compound; space group; system; method; result
Ba₂O₆SnTi; #225; +2.25% biaxial strain parallel to (110), zero out-of-plane strain; DFT (PBE); "mean nearest-neighbour distance 2.209 angstrom; d_min(Ti–first shell) 2.016 angstrom; longest center-to-vertex distance in the Ti coordination polyhedron 2.043 angstrom"
Co₃Fe₂Ni₂Pd; #25; [001], [010] shear strain component = +1.2%; DFT (PBE); "mean nearest-neighbour distance 2.496 angstrom; d_min(Co–first shell) 2.471 angstrom; longest center-to-vertex distance in the Co coordination polyhedron 2.629 angstrom"
B₂N₃Sb; #38; at the lattice parameters of AlB₂N₃; rev-vdW-DF2; "mean nearest-neighbour distance 1.467 angstrom; Sb-site bond length averaged over the 3 nearest neighbours 1.958 angstrom"
WMoSSe3; P3m1; +3% biaxial strain in the (0001) plane, other dimensions held; PBE+D3(BJ); "mean nearest-neighbour distance 2.512 angstrom; d_min(Mo–first shell) 2.439 angstrom; longest center-to-vertex distance in the Mo coordination polyhedron 2.551 angstrom"
La₂MoN₄V; #187; +3% biaxial strain parallel to (0001), zero out-of-plane strain; DFT (PBEsol); "mean nearest-neighbour distance 2.254 angstrom; d_min(N–first shell) 2.157 angstrom; longest center-to-vertex distance in the N coordination polyhedron 2.612 angstrom"
face-centered tetragonal In; -; +3% biaxial strain parallel to (001), zero out-of-plane strain; DFT (PBE); mean nearest-neighbour distance 3.415 angstrom
AlAs₄In₄P; #8; -3% biaxial strain parallel to (010), zero out-of-plane strain; DFT (r2SCAN); "mean nearest-neighbour distance 2.494 angstrom; d_min(As–first shell) 2.402 angstrom; longest center-to-vertex distance in the As coordination polyhedron 2.590 angstrom"
HfN₃Zr₂; #164; +2% biaxial strain parallel to (0001), zero out-of-plane strain; DFT (PBE); "mean nearest-neighbour distance 2.302 angstrom; d_min(Hf–first shell) 2.278 angstrom; longest center-to-vertex distance in the Hf coordination polyhedron 2.289 angstrom"